First-principles data

Sc2Si (Pnma), (201) surface | r²SCAN+rVV10 | E_surf 1.7 J m⁻²